DFT results

We ran HSE06 on r2SCAN+rVV10 geometries on Sr-for-Hf substitution at the (010)-plane 180° ferroelectric domain wall in o-phase (Pca2_1) HfO$_{2}$ (wall without tetragonal-mode reversal or polar-layer shift, one q = -2 defect per 53 Å² of wall, located at (0, 0, 0) in the non-polar parent cell) (remark: not checked against measurements; uncorrected for its images' field, which can attract the wall) and found that its defect energy offset between the two domains, magnitude is 0.003 eV. We ran LAK on r2SCAN geometries on an O atom (bonded to 2 In and 1 Zn; 2.74 Å from the defect) at an O vacancy holding one H (charge +1; as H on metal; the missing O was bonded to 2 In and 1 Zn; nearest metals In at 1.7 Å, In at 2.4 Å, Ga at 3.1 Å, Zn at 3.3 Å and In at 3.6 Å) in low-density amorphous InGaZnO$_{4}$ (4.75 g/cm³) (remark: such values missed their lab check; a learned potential made the glass) and found that its ¹⁷O quadrupolar coupling constant C_Q is 4.64 MHz.